At the HSE06 hybrid DFT level, the (001) surface of lanthanum oxysulphate (C2/c) (terminated by La over O, from the bulk band edges) shows an E$_{vac}$ − E$_{VBM}$ of 5.91 eV.
At the r2SCAN with HSE06 band edges level, v$_{\mathrm{Ge}}$ in germylpotassium (P2$_{1}$/m) (in equilibrium with the phases into which the crystal would decompose) shows a defect formation energy with E$_{F}$ halfway between the VBM and CBM of 0.78 eV.
According to HSE06 hybrid DFT, the (001) surface of barium bromosilicate (C2/c) (terminated by half a layer of Br over Ba, from the bulk band edges) has an EA of 0.46 eV.
According to r2SCAN+rVV10, the (152) surface of ordered ZnTe$_{0.8}$S$_{0.2}$ (Imm2) (terminated by Zn over Zn$_{3}$Te$_{4}$S) has a mean surface excess energy per unit area of 0.45 J/m² and an average of the principal surface stresses (mean of both faces, tension positive) of 0.3 N/m.